Computed values

According to DFT-PBEsol, SrLu2HfO6 (space group R-3) (on the lattice of SrLa2HfO6) has an elastic Debye temperature θ_D of 360.4 K. According to MACE-MPA-0 (machine-learned potential), Ba2BO3Br (space group P321) has an E_f of -2.76 eV per atom. According to SCAN+rVV10, TiWAl10 (space group P312) (+1% biaxial strain in the (0001) plane) (remark: doubtful) has a magnetic moment of 0.11 Bohr magnetons per atom. At the HSEsol level, Sr4PBiS (space group I4mm) shows a computed band gap of 0.97 eV. At the DFT-PBEsol level, La6As3PSe2 (space group C2/m) shows an elastic Debye temperature θ_D of 285.5 K. According to r²SCAN+D3(BJ), NbWS4 (space group P-6m2) has an E_f of -1.11 eV per atom. At the MACE-MPA-0 (machine-learned potential) level, PtNiGe4 (space group P2_12_12) shows an E_f of -0.25 eV per atom. According to DFT-r2SCAN, PuCs2O2F4 (space group C2/m) has a largest atomic spin magnetic moment of 2.251 Bohr magnetons. According to DFT-r2SCAN, CoRu7W2 (space group P3m1) has a magnetic moment of 0.11 Bohr magnetons per atom. According to SevenNet-0 (machine-learned potential), Cu3Sr2O5 (space group Cmmm) (+0.8% uniaxial strain along [100]) has a mean atomic volume of 13.6 A^3/atom. At the DFT-r2SCAN level, AgC2N3 (space group Pnma) (+3% biaxial strain in the (001) plane, other dimensions held) shows a nearest-neighbor distance averaged over all atoms of 1.340 Å, a shortest bond length from Ag to its first coordination sphere of 2.069 Å and a distance from Ag to its farthest first-shell neighbor of 2.070 Å. According to WC, Ni7Ge2Si2 (space group P3m1) (remark: doubtful: it includes the strain energy of another functional's geometry) has an E_f of -0.37 eV per atom. At the DFT-r2SCAN level, Al5NPSb3 (space group Cm) shows an E_f of -0.35 eV per atom. According to SevenNet-0 (machine-learned potential), Hf2CaSrO6 (space group Pmn2_1) has a mean atomic volume of 13.4 A^3/atom. At the r²SCAN+D3(BJ) level, VW3S6Te2 (space group Imm2) shows an E_f of -0.77 eV per atom. According to DFT-r2SCAN, Pt3Ir2 (space group R-3m) has a DOS within ~0.2 eV of E_F of 1.234 states/eV per atom.